Relaxed structures from a DFT study of RuCp2 adsorbed on AlN(0001), with OH on three in four of the top Al atoms and H2O on the rest

They can include metastable forms and reference structures, such as a clean host or a free molecule. Learned potentials proposed many of the starting structures, and made any amorphous part.

A slab (Al48H24N48O12), relaxed in r2SCAN+rVV10 with the first 57 atoms held:
132
Lattice="10.7517 0 0 -5.3759 9.3113 0 0 0 28" pbc="T T F"
H 1.787 0.009 5.001
H -0.886 1.552 5
H 1.787 3.095 5.001
H 7.163 3.113 5
H 4.49 4.656 5.001
H 1.786 6.216 5.001
H 7.163 6.199 5.001
H -0.886 7.76 5.001
H 1.787 9.302 5.001
N 7.169 0.002 6.023
N 4.48 1.552 6.023
N 9.854 1.552 6.022
N 1.793 3.105 6.023
N 7.169 3.102 6.023
N -0.896 4.656 6.023
N 4.478 4.656 6.023
N -3.583 6.209 6.023
N 1.793 6.206 6.023
N -0.898 7.76 6.023
N 4.48 7.759 6.023
N -3.583 9.31 6.023
Al 3.62 0.064 6.588
Al 0.896 1.552 6.617
Al 6.199 1.552 6.587
Al 3.621 3.04 6.587
Al -1.756 3.167 6.588
Al 0.823 4.655 6.587
Al 6.272 4.655 6.618
Al -1.755 6.144 6.587
Al 3.62 6.271 6.587
Al 0.896 7.76 6.617
Al 6.199 7.759 6.587
Al 3.621 9.248 6.588
N 3.584 0 8.482
N 8.96 0 8.482
N 0.896 1.552 8.482
N 6.272 1.552 8.482
N -1.792 3.104 8.482
N 3.584 3.104 8.482
N 0.896 4.656 8.482
N 6.272 4.656 8.482
N -1.792 6.207 8.482
N 3.584 6.207 8.482
N -4.48 7.759 8.482
N 0.896 7.759 8.482
Al 1.792 0 9.071
Al 7.168 0 9.071
Al -0.896 1.552 9.071
Al 4.48 1.552 9.071
Al 1.792 3.104 9.071
Al 7.168 3.104 9.071
Al -0.896 4.656 9.071
Al 4.48 4.656 9.071
Al -3.584 6.207 9.071
Al 1.792 6.207 9.071
Al -0.896 7.759 9.071
Al 4.48 7.759 9.071
N 9.85 1.553 10.942
N 7.162 3.106 10.95
N -0.88 4.651 10.95
N 7.171 6.198 10.949
N 4.485 7.756 10.948
N 1.788 0.007 10.951
N 4.487 1.554 10.96
N 1.796 3.102 10.955
N 4.477 4.655 10.951
N 1.785 6.214 10.961
N -0.898 7.765 10.952
N 1.788 9.305 10.961
Al -4.474 7.755 11.546
Al 3.583 0.009 11.568
Al 0.883 1.562 11.56
Al 6.276 1.555 11.581
Al -1.795 3.11 11.56
Al 3.587 3.102 11.586
Al 0.908 4.652 11.592
Al 6.263 4.651 11.565
Al -1.778 6.198 11.552
Al 3.582 6.209 11.567
Al 0.884 7.758 11.584
Al 3.589 9.307 11.556
N 0.858 1.555 13.428
N 8.947 3.117 13.426
N 6.257 4.662 13.443
N -1.773 6.185 13.42
N 3.583 6.22 13.44
N -4.455 7.746 13.431
N 3.591 9.294 13.432
N 3.561 0.016 13.452
N 6.297 1.55 13.479
N 3.599 3.098 13.47
N 0.93 4.647 13.489
N 0.861 7.767 13.479
Al 1.768 0.012 13.985
Al 9.814 1.561 14.046
Al -3.564 6.191 13.969
Al 1.805 9.298 14.008
Al 4.491 1.542 14.1
Al 1.802 3.065 14.092
Al 7.173 3.129 14.07
Al -0.878 4.633 14.078
Al 4.467 4.672 14.071
Al 1.799 6.221 14.073
Al -0.944 7.755 14.067
Al 4.497 7.753 14.053
O 1.485 0.052 15.809
O 4.527 1.341 15.833
O 9.546 1.495 15.783
O 1.814 2.659 15.809
O 7.057 3.376 15.82
O -0.91 4.471 15.813
O 4.388 4.87 15.815
O -3.376 6.134 15.813
O 1.863 6.482 15.824
O -1.285 7.622 15.791
O 4.69 7.873 15.806
O 1.998 9.056 15.84
H -2.517 6.655 16.028
H 1.991 8.039 16.026
H -4.755 8.888 16.039
H 8.228 0.134 16.145
H 1.482 1.027 16.068
H 7.458 5.186 16.09
H -0.914 2.304 16.227
H 4.797 7.008 16.224
H 5.299 1.687 16.291
H 2.632 2.846 16.282
H 7.758 2.938 16.316
H 4.999 4.328 16.326
H -0.268 4.985 16.311
H 2.572 5.989 16.259
H -1.252 8.461 16.271
